Computed values

Task: estimate the HSE06 result for a Ge atom (bonded to 3 Ge at 2.50 to 2.57 Å; 0.0 Å from the defect's centre; at the interface) at a Ge dangling bond (backed by three Ge) (charge 0; spin moment 1 μB; at the interface) in a stack of GeO$_{2}$ on (001) germanium (model 2) (remark: one small model of the interface).
Answer: ground-state Ge partial charge from intrinsic atomic orbitals 0.04 e